Compound, Symmetry, Method, Remark, Formation enthalpy [eV atom⁻¹]
RbNaCdO2, C2/c, SCAN+rVV10, -, -1.38
Sr4IrRuO8, Cmmm, BLYP, doubtful: it includes the strain energy of another functional's geometry, -2.26
Te3SeO8, C2, MACE-MPA-0 (machine-learned potential), -, -1.11
GeSb4Se4, P-3m1, rVV10, -, -0.20
Ca4CoNi3O4, Fmmm, HSE, doubtful: it includes the strain energy of another functional's geometry, -1.53
W2Sb3, C2/m, SOGGA, -, 0.19
BaMgF4, Cmc21, BEEF-vdW, doubtful: it includes the strain energy of another functional's geometry, -3.88
MgPb4Se5, C2/m, GGA-PBEsol, -, -0.66
Ag8SbAs2, C2/m, GGA-PBEsol, -, 0.12
SrCu2As2, P4/nmm, r2SCAN+SOC, doubtful: it includes the strain energy of another functional's geometry, -0.62
AgHg2AlSe4, I-42m, rMS-RPBEl, doubtful: it includes the strain energy of another functional's geometry, -0.36
ordered TiAgCuAl0.25Ga0.75, P-43m, r²SCAN, -, -0.10